Crystal, Space group, experimental value, Method, Result
SrLaFeO4, "I4mm, #107", -, r2SCAN + SOC, MAE/V 0.14 MJ/m³; MCA energy 0.080 meV per magnetic atom
C6H8GdNO9S, "P-1, #2", -, r2SCAN + SOC, MAE/V 0.054 MJ/m³; MCA energy 0.094 meV per magnetic atom
ScHfFeRh, "P4mm, #99", -, r2SCAN + SOC, MAE/V 0.15 MJ/m³; MCA energy 0.062 meV per magnetic atom
FeRuSi2, "P4/mmm, #123", -, r2SCAN + SOC, MAE/V -0.075 MJ/m³; MCA energy -0.021 meV per magnetic atom
chromous iodide, "C2/m, #12", -, r2SCAN + SOC, MAE/V 1.10 MJ/m³; MCA energy 0.69 meV per magnetic atom
FeNi5Pd6, P2/m, -, r2SCAN + SOC, MAE/V 0.14 MJ/m³; MCA energy 0.023 meV per magnetic atom; magnetocrystalline anisotropy field μ₀H_A 0.50 T; magnetic hardness parameter κ 0.59; theoretical limit of the magnetic energy product (BH)_max 103 kJ/m³
CoNi3Al4, P4/mmm, -, r2SCAN + SOC, MAE/V -0.023 MJ/m³; MCA energy -0.013 meV per magnetic atom
manganese hexafluorozirconate, "C2/m, #12", -, r2SCAN + SOC, MAE/V 0.015 MJ/m³
Ni12CuAl3, P4/mmm, -, r2SCAN + SOC, MAE/V 0.0074 MJ/m³; MCA energy 0.0007 meV per magnetic atom
CrNiPt2, "Pmmm, #47", -, r2SCAN + SOC, MAE/V 6.58 MJ/m³; MCA energy 1.1 meV per magnetic atom
Ti2CoNiIr2Ga2, "P-4m2, #115", -, r2SCAN + SOC, MAE/V -0.44 MJ/m³; MCA energy -0.30 meV per magnetic atom
Mn2AlSi, "Pmmm, #47", -, r2SCAN + SOC, MAE/V 0.21 MJ/m³; MCA energy 0.033 meV per magnetic atom
V5Fe4Co, "P4/mmm, #123", -, r2SCAN + SOC, MAE/V 0.13 MJ/m³; MCA energy 0.010 meV per magnetic atom
CrVS3, "R-3, #148", -, r2SCAN + SOC, MAE/V 0.053 MJ/m³; MCA energy 0.014 meV per magnetic atom
Mn2Fe3Al3, Immm, -, r2SCAN + SOC, MAE/V 0.089 MJ/m³; MCA energy 0.012 meV per magnetic atom
Ti4TaCo5, "P4/mmm, #123", -, r2SCAN + SOC, MAE/V -0.84 MJ/m³; MCA energy -0.14 meV per magnetic atom
MgNbCoIr, "F-43m, #216", -, r2SCAN + SOC, MAE/V 0.82 MJ/m³; MCA energy 0.31 meV per magnetic atom
LiOsCl6, "C2/m, #12", -, r2SCAN + SOC, MAE/V 1.69 MJ/m³; MCA energy 1.9 meV per magnetic atom
TiFe2Pt, P4/mmm, -, r2SCAN + SOC, MAE/V -2.64 MJ/m³
Mn4Fe2SnSi, "P-4m2, #115", -, r2SCAN + SOC, MAE/V 0.39 MJ/m³; MCA energy 0.045 meV per magnetic atom
CoNi4Rh2Ir, "P2/m, #10", -, r2SCAN + SOC, MAE/V 1.36 MJ/m³; MCA energy 0.16 meV per magnetic atom; magnetocrystalline anisotropy field μ₀H_A 4.0 T; magnetic hardness parameter κ 1.54; theoretical limit of the magnetic energy product (BH)_max 144 kJ/m³
Y2CoSe, "Cmcm, #63", -, r2SCAN + SOC, MAE/V 0.045 MJ/m³; MCA energy 0.025 meV per magnetic atom
Th2Zn17-type Th2Co17, -, magnetic anisotropy constant -0.53 MJ/m³ (298 K), r2SCAN + SOC, MAE/V 1.15 MJ/m³; MCA energy 0.10 meV per magnetic atom; magnetocrystalline anisotropy field μ₀H_A 2.3 T; magnetic hardness parameter κ 0.95; theoretical limit of the magnetic energy product (BH)_max 317 kJ/m³
VCr3Mn4, "Pmmm, #47", -, r2SCAN + SOC, MAE/V 0.0009 MJ/m³; MCA energy 0.0001 meV per magnetic atom